According to unimolecular rate theory on CCSD(T)//PBE0-D3(BJ), gaseous Zn(C2H5)Cl (at 10 Pa with 100 Pa N₂ as the bath gas) (remark: the same calculation in ωB97M-V missed its lab check on main-group rates) has a log10 of the total unimolecular decomposition rate constant in s⁻¹ at 100 °C, one-step channels of -17.8, a log10 of the total unimolecular decomposition rate constant in s⁻¹ at 200 °C, one-step channels of -11.3, a log10 of the total unimolecular decomposition rate constant in s⁻¹ at 300 °C, one-step channels of -7.0, a log10 of the total unimolecular decomposition rate constant in s⁻¹ at 400 °C, one-step channels of -4.0 and a temperature for a total one-step unimolecular decomposition rate of 0.01 s⁻¹ of 490 °C.

At the unimolecular rate theory on ωB97M-V//PBE0-D3(BJ) level, gaseous Al(CH3CH(CH2)CH3)2(CH3O) (10 Pa in 100 Pa of N2) (remark: this method missed its lab check on main-group rates) shows a log10 of the total unimolecular decomposition rate constant in s⁻¹ at 100 °C, one-step channels of -10.0, a log10 of the total unimolecular decomposition rate constant in s⁻¹ at 200 °C, one-step channels of -5.1, a log10 of the total unimolecular decomposition rate constant in s⁻¹ at 300 °C, one-step channels of -1.9, a log10 of the total unimolecular decomposition rate constant in s⁻¹ at 400 °C, one-step channels of 0.3 and a temperature for a total one-step unimolecular decomposition rate of 0.01 s⁻¹ of 295 °C.

According to unimolecular rate theory on ωB97M(2)//PBE0-D3(BJ), gaseous SiHBr3 (at 10 Pa with 100 Pa N₂ as the bath gas) (remark: the same calculation in ωB97M-V missed its lab check on main-group rates) has a log10 of the total unimolecular decomposition rate constant in s⁻¹ at 100 °C, one-step channels of -23.4, a log10 of the total unimolecular decomposition rate constant in s⁻¹ at 200 °C, one-step channels of -15.5, a log10 of the total unimolecular decomposition rate constant in s⁻¹ at 300 °C, one-step channels of -10.4, a log10 of the total unimolecular decomposition rate constant in s⁻¹ at 400 °C, one-step channels of -6.9 and a temperature for a total one-step unimolecular decomposition rate of 0.01 s⁻¹ of 630 °C.

At the unimolecular rate theory on r2SCAN-D4//PBE0-D3(BJ) level, gaseous cyclo[CH2CH2CH2CH2CH2CH2CHCH] (at 10 Pa with 100 Pa N₂ as the bath gas) (remark: the same calculation in ωB97M-V missed its lab check on main-group rates; faster routes may be missing) shows a log10 of the total unimolecular decomposition rate constant in s⁻¹ at 100 °C, one-step channels of -20.8, a log10 of the total unimolecular decomposition rate constant in s⁻¹ at 200 °C, one-step channels of -13.7, a log10 of the total unimolecular decomposition rate constant in s⁻¹ at 300 °C, one-step channels of -9.0, a log10 of the total unimolecular decomposition rate constant in s⁻¹ at 400 °C, one-step channels of -5.7 and a temperature for a total one-step unimolecular decomposition rate of 0.01 s⁻¹ of 565 °C.

According to unimolecular rate theory on ωB97M-V//PBE0-D3(BJ), gaseous Al(CH3CH(CH2)CH3)2I (at 10 Pa with 100 Pa N₂ as the bath gas) (remark: this method missed its lab check on main-group rates) has a log10 of the total unimolecular decomposition rate constant in s⁻¹ at 100 °C, one-step channels of -2.8, a log10 of the total unimolecular decomposition rate constant in s⁻¹ at 200 °C, one-step channels of 0.5, a log10 of the total unimolecular decomposition rate constant in s⁻¹ at 300 °C, one-step channels of 2.7, a log10 of the total unimolecular decomposition rate constant in s⁻¹ at 400 °C, one-step channels of 4.3 and a temperature for a total one-step unimolecular decomposition rate of 0.01 s⁻¹ of 120 °C.

According to unimolecular rate theory on ωB97M-V//PBE0-D3(BJ), gaseous Al(N(CH3)2)2(CH3) (at 10 Pa with 100 Pa N₂ as the bath gas) (remark: this method missed its lab check on main-group rates) has a log10 of the total unimolecular decomposition rate constant in s⁻¹ at 100 °C, one-step channels of -11.9, a log10 of the total unimolecular decomposition rate constant in s⁻¹ at 200 °C, one-step channels of -6.6, a log10 of the total unimolecular decomposition rate constant in s⁻¹ at 300 °C, one-step channels of -3.2, a log10 of the total unimolecular decomposition rate constant in s⁻¹ at 400 °C, one-step channels of -0.7 and a temperature for a total one-step unimolecular decomposition rate of 0.01 s⁻¹ of 345 °C.

According to unimolecular rate theory on r2SCAN-D4//PBE0-D3(BJ), gaseous AlH(N(CH3)2)2 (at 10 Pa with 100 Pa N₂ as the bath gas) (remark: the same calculation in ωB97M-V missed its lab check on main-group rates) has a log10 of the total unimolecular decomposition rate constant in s⁻¹ at 100 °C, one-step channels of -9.6, a log10 of the total unimolecular decomposition rate constant in s⁻¹ at 200 °C, one-step channels of -4.8, a log10 of the total unimolecular decomposition rate constant in s⁻¹ at 300 °C, one-step channels of -1.6, a log10 of the total unimolecular decomposition rate constant in s⁻¹ at 400 °C, one-step channels of 0.6 and a temperature for a total one-step unimolecular decomposition rate of 0.01 s⁻¹ of 285 °C.

According to unimolecular rate theory on ωB97M-V//PBE0-D3(BJ), gaseous Al(CH3CH(CH2)CH3)2(dmap) (10 Pa in 100 Pa of N2, dmap: 1-dimethylamino-2-propoxide) (remark: this method missed its lab check on main-group rates) has a log10 of the total unimolecular decomposition rate constant in s⁻¹ at 100 °C, one-step channels of -11.6, a log10 of the total unimolecular decomposition rate constant in s⁻¹ at 200 °C, one-step channels of -6.4, a log10 of the total unimolecular decomposition rate constant in s⁻¹ at 300 °C, one-step channels of -2.9, a log10 of the total unimolecular decomposition rate constant in s⁻¹ at 400 °C, one-step channels of -0.5 and a temperature for a total one-step unimolecular decomposition rate of 0.01 s⁻¹ of 335 °C.

At the unimolecular rate theory on ωB97M(2)//PBE0-D3(BJ) level, gaseous SiCl3N(C(CH3)(NCH(CH3)2))(CH(CH3)2) (at 10 Pa with 100 Pa N₂ as the bath gas) (remark: the same calculation in ωB97M-V missed its lab check on main-group rates; faster routes may be missing) shows a log10 of the total unimolecular decomposition rate constant in s⁻¹ at 100 °C, one-step channels of -19.3, a log10 of the total unimolecular decomposition rate constant in s⁻¹ at 200 °C, one-step channels of -12.4, a log10 of the total unimolecular decomposition rate constant in s⁻¹ at 300 °C, one-step channels of -7.9, a log10 of the total unimolecular decomposition rate constant in s⁻¹ at 400 °C, one-step channels of -4.7 and a temperature for a total one-step unimolecular decomposition rate of 0.01 s⁻¹ of 500 °C.

At the unimolecular rate theory on ωB97M-V//PBE0-D3(BJ) level, gaseous BHI2 (at 10 Pa with 100 Pa N₂ as the bath gas) (remark: this method missed its lab check on main-group rates) shows a log10 of the total unimolecular decomposition rate constant in s⁻¹ at 100 °C, one-step channels of -33.9, a log10 of the total unimolecular decomposition rate constant in s⁻¹ at 200 °C, one-step channels of -24.2, a log10 of the total unimolecular decomposition rate constant in s⁻¹ at 300 °C, one-step channels of -17.9 and a log10 of the total unimolecular decomposition rate constant in s⁻¹ at 400 °C, one-step channels of -13.6.

According to unimolecular rate theory on ωB97M-V//PBE0-D3(BJ), gaseous Al(acac)(CH3)2 (10 Pa in 100 Pa of N2, acac: acetylacetonate) (remark: this method missed its lab check on main-group rates) has a log10 of the total unimolecular decomposition rate constant in s⁻¹ at 100 °C, one-step channels of -19.5, a log10 of the total unimolecular decomposition rate constant in s⁻¹ at 200 °C, one-step channels of -12.7, a log10 of the total unimolecular decomposition rate constant in s⁻¹ at 300 °C, one-step channels of -8.2, a log10 of the total unimolecular decomposition rate constant in s⁻¹ at 400 °C, one-step channels of -5.1 and a temperature for a total one-step unimolecular decomposition rate of 0.01 s⁻¹ of 535 °C.

At the unimolecular rate theory on r2SCAN-D4//PBE0-D3(BJ) level, gaseous SiH3CH3 (at 10 Pa with 100 Pa N₂ as the bath gas) (remark: the same calculation in ωB97M-V missed its lab check on main-group rates) shows a log10 of the total unimolecular decomposition rate constant in s⁻¹ at 100 °C, one-step channels of -19.8, a log10 of the total unimolecular decomposition rate constant in s⁻¹ at 200 °C, one-step channels of -12.6, a log10 of the total unimolecular decomposition rate constant in s⁻¹ at 300 °C, one-step channels of -7.9, a log10 of the total unimolecular decomposition rate constant in s⁻¹ at 400 °C, one-step channels of -4.6 and a temperature for a total one-step unimolecular decomposition rate of 0.01 s⁻¹ of 510 °C.

At the unimolecular rate theory on CCSD(T)//PBE0-D3(BJ) level, gaseous Al(C2H5)2(acac) (10 Pa in 100 Pa of N2, acac: acetylacetonate) (remark: the same calculation in ωB97M-V missed its lab check on main-group rates) shows a log10 of the total unimolecular decomposition rate constant in s⁻¹ at 100 °C, one-step channels of -18.9, a log10 of the total unimolecular decomposition rate constant in s⁻¹ at 200 °C, one-step channels of -12.0, a log10 of the total unimolecular decomposition rate constant in s⁻¹ at 300 °C, one-step channels of -7.1, a log10 of the total unimolecular decomposition rate constant in s⁻¹ at 400 °C, one-step channels of -3.2 and a temperature for a total one-step unimolecular decomposition rate of 0.01 s⁻¹ of 435 °C.

According to unimolecular rate theory on r2SCAN-D4//PBE0-D3(BJ), gaseous PtO2 (10 Pa in 100 Pa of N2) (remark: the same calculation in ωB97M-V missed its lab check on main-group rates) has a log10 of the total unimolecular decomposition rate constant in s⁻¹ at 100 °C, one-step channels of -44.2, a log10 of the total unimolecular decomposition rate constant in s⁻¹ at 200 °C, one-step channels of -32.6, a log10 of the total unimolecular decomposition rate constant in s⁻¹ at 300 °C, one-step channels of -25.1 and a log10 of the total unimolecular decomposition rate constant in s⁻¹ at 400 °C, one-step channels of -19.9.

At the unimolecular rate theory on ωB97M(2)//PBE0-D3(BJ) level, gaseous AlH2(acac) (10 Pa in 100 Pa of N2, acac: acetylacetonate) (remark: the same calculation in ωB97M-V missed its lab check on main-group rates) shows a log10 of the total unimolecular decomposition rate constant in s⁻¹ at 100 °C, one-step channels of -15.9, a log10 of the total unimolecular decomposition rate constant in s⁻¹ at 200 °C, one-step channels of -9.8, a log10 of the total unimolecular decomposition rate constant in s⁻¹ at 300 °C, one-step channels of -5.8, a log10 of the total unimolecular decomposition rate constant in s⁻¹ at 400 °C, one-step channels of -3.0 and a temperature for a total one-step unimolecular decomposition rate of 0.01 s⁻¹ of 445 °C.

At the unimolecular rate theory on ωB97M-V//PBE0-D3(BJ) level, gaseous Al(N(CH3)2)2Br (10 Pa in 100 Pa of N2) (remark: this method missed its lab check on main-group rates) shows a log10 of the total unimolecular decomposition rate constant in s⁻¹ at 100 °C, one-step channels of -11.2, a log10 of the total unimolecular decomposition rate constant in s⁻¹ at 200 °C, one-step channels of -5.9, a log10 of the total unimolecular decomposition rate constant in s⁻¹ at 300 °C, one-step channels of -2.5, a log10 of the total unimolecular decomposition rate constant in s⁻¹ at 400 °C, one-step channels of -0.1 and a temperature for a total one-step unimolecular decomposition rate of 0.01 s⁻¹ of 320 °C.